{"formula": "GdMnB₄", "sg": "Pbam, No. 55", "xc": "r²SCAN", "Drude plasma frequency [eV]": 2.22, "square root of the mean-square Fermi velocity [×10⁵ m/s]": 3.03, "product of electrical resistivity ρ and carrier mean free path λ [×10⁻¹⁶ Ω m²]": 33.0, "smallest intraband plasma frequency [eV]": 1.92, "highest plasma frequency ωp in any direction [eV]": 2.66, "ρλ along the most favorable axis [×10⁻¹⁶ Ω m²]": 26.6}
{"formula": "V₄MnRu", "sg": "Cmmm, No. 65", "xc": "r²SCAN", "number of electrons in occupied 3d states per V atom": 3.9, "V 3d-band center vs. EF (occupied states) [eV]": -1.95, "number of electrons in occupied 3d states per Mn atom": 5.9, "Mn 3d-band center vs. EF (occupied states) [eV]": -2.20, "number of electrons in occupied 4d states per Ru atom": 7.3, "Ru 4d-band center vs. EF (occupied states) [eV]": -3.49}